Compound, Symmetry, Functional, Static dielectric constant
CoMn2O6, C2/m, r2SCAN+U+rVV10 and HSE06, 13.3
MoF3, R-3c, r2SCAN+U and HSE06, 4.8
Cu2CdSiSeS3, Cm, DFT (r2SCAN), 9.9
CoGeTe3, R-3, r2SCAN and r2SCAN+rVV10, 18.4
MnAs2O6, P-31m, r2SCAN+U and HSE06, 11.1
CrPSe3S, C2/m, r2SCAN+rVV10 and HSE06, 9.4
NaLi2BP2O8, P-1, DFT (r2SCAN), 5.9
ZnMnAl4Se8, P-4, r2SCAN+rVV10 and HSE06, 8.0